{"compound": "Mo(110) (clean surface)", "system": "In atom (in CH3In; bonded to C, and to 4 Mo of the surface) of reacted InMe3 (split into CH3In (on Mo) and 2 × CH3 (on Mo)), areal coverage of 0.89 per square nanometer", "method": "PBEsol ΔSCF on r2SCAN+rVV10 geometries", "remark": "not checked against measurements; other products may be lower", "core-level In 3d5/2 binding-energy shift (relative to In bonded to 3 C in gaseous InMe3, after adding the adsorbate-free surface's work function) [eV]": -2.24}